compound	system	theory	remark	stable defect charge state q from VBM to CBM of Si [e]
complex of hydrogen with silicon-site sulfur close to where SiO₂ meets (001)-oriented Si	4.0 Å on the silicon side of interface no. 1	HISS	one site in one model; shallow levels aren't counted	1
Si on Hf's site near the interface of HfO2 on Si(001)	within the amorphous HfO₂ layer, 6.2 Å from its boundary with the upper (001) face of Si (interface 1), bonded neighbors of the site: 6 O	HISS	one site in one model; shallow levels aren't counted	0.00